Simulation summary

YMnFeO4 (P2/m); r2SCAN; max. atomic moment: 3.82 μB; magnetization: 0.00 T; lowest energy among non-FM spin configurations, referenced to FM: -192 meV per magnetic atom
MoAgSbS (#186); r²SCAN+rVV10; ΔE_f: -0.24 eV/atom
Ca2Bi2(PO4)3Cl (#8); r2SCAN; average volume per atom: 15.3 Å3/atom
LaHfNbO5 (Pca21); r²SCAN+rVV10; net spin moment: 0.00 μ_B/atom
Y4MnN5 (#12); r2SCAN; ΔE_f: -1.68 eV/atom
Cs2SrFe12O20 (Fm-3); r²SCAN+U; net magnetization μ₀M with unconstrained spin directions: 0.00 T; net magnetization per magnetic atom after relaxation of the spin directions: 0.00 μB
BaWCu2 (#164); r2SCAN; ρ_calc: 7.83 g cm⁻³; E_compound − E_competing phases: 70 meV atom⁻¹; E_coh: 4.40 eV/atom; density of states at the Fermi level: 0.50 per eV per atom
Zn2Ni2O5 (#7); r²SCAN+U (remark: the magnetic order is undecided); net spin moment: 0.22 μ_B/atom
Heusler Fe2TiGa, double counting: fixed, bands: pbesol, kelvin: 600; PBEsol+DMFT at 600 K with a fixed double counting; magnetic-ion character at the poorer band edge in DMFT, set to 0 if gapless or if a wide band determines the gap: 0.00 %
BaSb2O6 (#162); r2SCAN; ΔE_f: -2.08 eV/atom
NaMn4N4 (#87), (1 0 0) surface plane; r2SCAN; WF: 4.52 eV
Fe4CoPd6Pt7 (#25); r2SCAN; modulus of elasticity in shear: 78 GPa; elastic modulus: 210 GPa
NiPd2 (#164); r2SCAN; ρ_calc: 10.87 g cm⁻³; E_compound − E_competing phases: 5 meV atom⁻¹; E_coh: 4.30 eV/atom; density of states at the Fermi level: 0.54 per eV per atom
Ge2As2Te5 (#164); vdW-DF3-opt2; net spin moment: 0.00 μ_B/atom
YAu3O6 (#59); r²SCAN+rVV10; ΔE_f: -1.16 eV/atom
Cd2Mn3O8 (C2/m); r²SCAN+U (remark: the magnetic order is undecided); max. atomic moment: 2.67 μB; magnetization: 0.72 T; lowest energy among non-FM spin configurations, referenced to FM: 0.0 meV per magnetic atom
ZrSbF7 (#67); r²SCAN+rVV10; ΔE_f: -3.32 eV/atom
CoScTe (#216); r2SCAN; incompressibility: 121 GPa
α-SnSe; an optimally tuned hybrid (PBE-based, with a spin-orbit correction); offset of the lowest direct gap above the band gap, calculated with the optimally tuned hybrid: 0.16 eV
In2V2Te5 (#164); r²SCAN+rVV10; ρ_calc: 5.87 g cm⁻³; E_compound − E_competing phases: 3 meV atom⁻¹; E_coh: 3.59 eV/atom; density of states at the Fermi level: 0.01 per eV per atom
Mg2Zr5O12 (#2), (0 1 -1) surface plane; r2SCAN; γ_surf: 1.06 J/m^2
SrCoN (#63); HSE06; average volume per atom: 19.6 Å3/atom
Mg3TiSe5 (P21/m); r²SCAN+rVV10; average volume per atom: 21.2 Å3/atom
C12H8N4S2 (#14); HSE06+D3; computed E_g: 1.28 eV